TiRh3 (Pm-3m), Ca substituting for Rh, 1 in 24; DFT-r2SCAN; lattice constant a: 3.852 Å; mean distance from the doped site to its 12 nearest neighbours: 2.830 Å; change in volume per atom: 2.439 %
chalcopyrite-type ZnSnSb₂, C replacing Sb, 1 out of 16; DFT-r2SCAN; mean distance from the doped site to its 4 nearest neighbours: 2.132 Å; change in volume per atom: -4.920 %
Ru₄Ir₄Co, (100)-oriented slab, thickness ≈ 8 Å, indices referred to the ordered cell, Pt substituted for the outermost Ir; PBEsol+DMFT; largest lasting moment of a d shell in the paramagnet: 0.620 μB; largest instantaneous moment of a d shell: 1.660 μB; mass enhancement of the quasiparticles: 1.340
TiAlN (I-4m2), neutral Ti-on-Al antisite, 30-atom cell; DFT-HSE06 (remark: doubtful: the average over energy may be far from the value at the Fermi level itself, and can even change the other way); density of states within about 0.4 eV of the Fermi level: 0.344 states/eV per atom
TaW₄Mo₄ (No. 139), (100) surface, thickness t = 18.9 Å; DFT-HSE06; calculated band gap: 0.00 eV
Hf3Pd5 (P4/mmm); MACE-MPA-0 (machine-learned potential) (remark: without LO-TO splitting); highest zone-center phonon frequency: 176 cm⁻¹
Na₃Cu₃P₂S₈ (No. 1); DFT-PBEsol (remark: doubtful); hole mass (harmonic mean over directions): 1.260 m_e
orthorhombic CaGeO₃ perovskite, Bi replacing Ge, 1 out of 8; DFT-r2SCAN; net spin moment of the cell: 1 μB; largest spin moment on one atom: 0.162 μB